Calculated properties

Crystal, Space group, System, Method, Remark, Energy of formation [eV per atom]
SrMoSe₃, Pm3̄m, -, rMS-RPBEl, -, -0.62
Ag₂AlGaS₄, I4̄2m, -, DFT (r2SCAN), -, -0.74
FeV₂S₆, C2/m, -, optB88-vdW, doubtful: it includes the strain energy of another functional's geometry, -1.07
In₂GaTeSe₂, Cm, -, rev-vdW-DF2, -, -0.42
AcLaTl₂Te₃Se, C2/m, Cm order with 42% unlike pairs, DFT (r2SCAN), -, -1.43
Sr₂UPbO₆, Fm3̄m, -, hybrid DFT (HSE06), doubtful: it includes the strain energy of another functional's geometry, -2.61
CaAg₂C₂O₆, P3̄, -, r2SCAN+rVV10, -, -1.55
TiVO₄, I4̄m2, -, DFT-LDA, doubtful: it includes the strain energy of another functional's geometry, -3.10